DFT results

Crystal	Symmetry	Method	Formation enthalpy [eV atom⁻¹]
NiTa2O6	P42/mnm	PBEsol	-2.40